DFT results

RPBE predicts that Si at the symmetric Σ5 (210)[001] tilt GB in Mo (bcc) (solute coverage 1.13 atoms/nm²) (remark: the same calculation in r2SCAN missed its lab check) has a lowest segregation energy E_seg,min with respect to the most stable solute site in bulk Mo (negative if bound) of -1.35 eV.